{"formula": "rhombohedral BeCd₆Se₇", "sg": "No. 146", "xc": "DFT (r2SCAN)", "mean electron effective mass [electron masses]": 0.12}
{"formula": "Ce3Pt4Ge2Si2", "sg": "Immm", "xc": "DFT-PBEsol", "lattice constant a [Å]": 3.987, "lattice constant b [Å]": 4.191, "lattice constant c [Å]": 25.08, "density [g/cm³]": 11.11, "mean distance to the nearest neighbour [Å]": 2.600, "shortest distance from Ge to its first shell of neighbours [Å]": 2.460}
{"formula": "tetragonal Ni₆AgAuZn₄", "sg": "No. 139", "xc": "PET-OMat-S (machine-learned potential)", "formation energy [eV per atom]": -0.12}
{"formula": "tetragonal Mg₂OS", "sg": "No. 122", "xc": "DFT-PBEsol", "remark": "doubtful", "hole mass (harmonic mean over directions) [m_e]": 2.660}
{"formula": "tetragonal SrCu₂O₂", "sg": "No. 141", "xc": "hybrid DFT (HSE06)", "volume [Å³ per atom]": 14.9}
{"formula": "rhombohedral Hg₄STe₃", "sg": "No. 160", "xc": "PET-MAD-S 1.6 (machine-learned potential)", "formation energy [eV per atom]": -0.19}
{"formula": "tetragonal Sc₂Co₄SnGe", "sg": "No. 129", "xc": "DFT-PBEsol", "formation energy [eV per atom]": -0.47}
{"formula": "tetragonal Ba₂MgMoO₆", "sg": "No. 123", "case": "P4/mmm order with 33% unlike pairs", "xc": "PET-OMat-S+D3(BJ) (machine-learned potential)", "volume [Å³ per atom]": 13.7}
{"formula": "MgLaYO4", "sg": "Aem2", "xc": "MS2", "remark": "doubtful: it includes the strain energy of another functional's geometry", "formation energy [eV per atom]": -3.37}
{"formula": "hexagonal CoNiAg₂", "sg": "No. 187", "xc": "DFT-PBEsol", "remark": "doubtful: two programs disagree under PBEsol", "formation energy [eV per atom]": 0.38}
{"formula": "tetragonal CaMnAsH", "sg": "No. 129", "case": "at 10 GPa", "xc": "hybrid DFT (HSE06)", "density of states within about 0.2 eV of the Fermi level [states/eV per atom]": 0.183, "spin polarisation near the Fermi level [%]": -30.90, "largest spin moment on one atom [μB]": 2.691}
{"formula": "Co5Ir", "sg": "P4/mmm", "xc": "MACE-MPA-0 (machine-learned potential)", "volume [Å³ per atom]": 11.6}